First-principles data

compound & case & method & remark & energy referenced to the wurtzite polymorph [meV per formula unit] \\
\hline
zinc blende AlN with Be on 12.5% of the cation sites and compensating vacancies on 4.17% of the N sites & stress-free, one quasi-random Al42Be6N46 cell & r2SCAN+rVV10 & not checked against measurements & 85.5 \\